Computed values

Q: What does r2SCAN ΔSCF on r2SCAN+rVV10 geometries give for an O atom (in a molecule with no bond to the surface; bonded to C; accepting an H bond from O) of intact adsorbed tBuCOOH on α-cristobalite SiO2(101) with 2.4 OSiMe3 and 2.4 OH per nm² (coverage 0.61 per nm²) (remark: its lab check passed, but had no case like this; one of several forms of this termination; at best metastable, as a reacted form is lower)?
A: The EB(O 1s) (adsorbate-free surface E_vac = 0, calibrated to one experimental line) is 536.92 eV, the binding energy offset of the oxygen 1s photoemission peak from the substrate's own peak is -0.34 eV, the initial-state contribution to the O 1s core-level shift relative to the substrate peak is -0.21 eV and the O 1s XPS shift due to final-state effects, measured from the substrate's own peak is -0.13 eV.